HfNbS (Pnma) by r²SCAN (remark: the crystal is unstable) -> energy liberated by reaction with solid Al 2.36 eV per Al atom
NiCuAl3 (P2/m) by r²SCAN -> energy liberated by reaction with solid Al 0.02 eV per Al atom, first-stage gravimetric Al uptake capacity 26.6 %
3C-SiC (F4̄3m, No. 216) by r²SCAN -> energy liberated by reaction with solid Al 0.00 eV per Al atom, first-stage gravimetric Al uptake capacity 0.0 %
GaCu₃Y₂ (Fmmm, No. 69) by r²SCAN (remark: the crystal is unstable) -> energy liberated by reaction with solid Al 1.11 eV per Al atom
YCuGa3 (I4mm) by r²SCAN -> energy liberated by reaction with solid Al 0.14 eV per Al atom, first-stage gravimetric Al uptake capacity 14.9 %